DFT results

[r2SCAN+rVV10] K₂OsBr₄F₂ in I4/mmm: mass per unit volume = 4.48 g/cc, decomposition energy (negative if stable) = 9 meV/atom, E_coh per atom = 3.55 eV/atom
[r2SCAN+rVV10] Cs₂ThO₃ (cesium thorate) in C2/m: mass per unit volume = 6.86 g/cc, decomposition energy (negative if stable) = -6 meV/atom, E_coh per atom = 5.48 eV/atom [observed: Cs2ThO3 (cubic): density = 6.349 g/cm³ (theoretical (X-ray) density)]